{"compound": "AgCo₂", "space_group": "#123", "method": "GGA-PBEsol", "E_f [eV per atom]": 1.21}
{"compound": "ordered CdSn₀.₅Ge₀.₅O₃", "space_group": "#146", "method": "GGA-PBEsol", "remark": "doubtful: it includes the strain energy of another functional's geometry", "E_f [eV per atom]": -1.45}